Simulation summary

crystal	space group	system	functional	remark	result
CaYLiS3	C2/m, no. 12	-	DFT-PBEsol	doubtful	hole mass (harmonic mean over directions) 0.637 m_e
Cs3Li3P2	R-3m	-	evGW@r2SCAN	-	computed smallest direct gap 3.134 eV
ZrIrNiSi2	I-4m2	on the lattice of ZrCoNiSi2	DFT-PBEsol	-	density of states within about 0.2 eV of the Fermi level 0.473 states/eV per atom
Pd2AgS3	P-3m1	-	MACE-MPA-0 (machine-learned potential)	-	elastic constant C44 0.99 GPa; Poisson's ratio (Hill average) 0.434; longitudinal speed of sound in a polycrystal 3.260 km/s; transverse speed of sound in a polycrystal 1.109 km/s; elastic Debye temperature 140.5 K
Hf4N	Cmmm, no. 65	-	MS-PBEl	-	density of states within about 0.2 eV of the Fermi level 0.456 states/eV per atom
Cr5Cu	Cmmm	-	rev-vdW-DF2	doubtful: it includes the strain energy of another functional's geometry	formation energy 0.21 eV/atom
LaTaO4	P2/c, no. 13	-	DFT-r2SCAN	-	lattice constant a 5.321 Å; lattice constant b 5.718 Å; lattice constant c 5.484 Å; density 7.691 g/cm³; mean distance to the nearest neighbour 2.007 Å; β of the conventional cell 96.63 °
VInAsF6	P3	-	DFT-HSE06	-	computed band gap 3.29 eV
TiRh2In	Fm-3m	on the lattice of MgRh2In	r2SCAN+SOC	-	density of states within about 0.2 eV of the Fermi level 0.852 states/eV per atom; mean Fermi velocity 2.662 10⁵ m/s
La3C2	P-3m1, no. 164	-	MS-B86bl	-	density of states within about 0.2 eV of the Fermi level 0.400 states/eV per atom
CaPbTi2O6	P4mm	-	r2SCAN+rVV10	-	computed smallest direct gap 3.170 eV
ZrSnPtTe6	Cm, no. 8	-	DFT (LDA)	-	density of states within about 0.2 eV of the Fermi level 0.262 states/eV per atom
Ba2LaNbO6	R-3, no. 148	fixed Ba2LaBiO6 cell	DFT-HSE06	-	computed band gap 4.54 eV
SrCaCdAsP	Cmc21	-	DFT-PBEsol	doubtful	static dielectric constant 19.0
Rb2AsF5	I4mm	on the lattice of Cs2AsF5	DFT-HSE06	-	lowest optical phonon at the zone centre (negative if imaginary) -29.37 cm⁻¹
Nb4Ta4SiGe3	Amm2, no. 38	-	DFT-r2SCAN	without LO-TO splitting	highest zone-center phonon frequency 378 cm-1
ordered CdS0.4Se0.6	R3m, no. 160	under biaxial strain of +0.5% in the (0001) plane	DFT-r2SCAN	-	energy relative to the unstrained cell 0.390 meV/atom; mean in-plane stress, positive in tension 0.451 GPa
Ti4BO	P2/m	-	DFT-HSE06	-	bulk modulus 158 GPa
ordered Nb0.25Ta0.75	Immm, no. 71	at 8 GPa	PET-OMAD-S (machine-learned potential)	-	volume 16.9 Å³/atom
Pt2MgGa	P4/mmm	on the lattice of Pt2AgGa	DFT-r2SCAN	-	mean distance to the nearest neighbour 2.705 Å; mean distance from the Mg site to its 12 nearest neighbours 2.863 Å
LiTaTe2	P63/mmc, no. 194	-	optB88-vdW	-	formation energy -0.56 eV/atom
tetragonal TmAgTe2	-	-	DFT-r2SCAN	-	net magnetic moment 0.47 μB/atom
Mg2ScTaO6	R3, no. 146	-	DFT-PBEsol	-	elastic constant C13 100.5 GPa; elastic constant C33 265.7 GPa; elastic constant C44 88.71 GPa; Poisson's ratio (Hill average) 0.276; longitudinal speed of sound in a polycrystal 7.129 km/s; transverse speed of sound in a polycrystal 3.966 km/s
MgCdGe2As4	I-4	-	DFT-PBEsol	-	volume 24.8 Å³/atom
CsCuCdSe2	Cmme, no. 67	-	DFT-PBEsol	-	bulk modulus 20 GPa
Y2AgGa	P4/mmm, no. 123	-	DFT-PBEsol	-	elastic constant C13 61.17 GPa; elastic constant C33 108.0 GPa; elastic constant C44 44.10 GPa; Drude plasma energy (mean over directions) 3.632 eV; Drude plasma energy (in the basal plane) 3.636 eV; Drude plasma energy (along c) 3.626 eV
Ca2CdO3	Immm, no. 71	-	DFT (LDA)	-	hole mass (harmonic mean over directions) 1.125 m_e
MgVBr4	P2/m, no. 10	-	evGW@r2SCAN	-	computed band gap 4.77 eV
CSi3	Pmmn, no. 59	-	DFT-HSE06	-	density of states within about 0.4 eV of the Fermi level 0.035 states/eV per atom; highest zone-centre vibration of the computed cell 825.7 cm⁻¹
K2CdSiSe4	I-42m, no. 121	-	LMBJ	-	hole mass (harmonic mean over directions) 1.564 m_e
Y2CoCuC	P4/mmm	-	PET-OMat-S (machine-learned potential)	-	formation energy -0.37 eV/atom
NiSi2	Fm-3m, no. 225	under biaxial strain of +1.5% in the (110) plane	HISS	-	lowest optical phonon at the zone centre (negative if imaginary) 302.5 cm⁻¹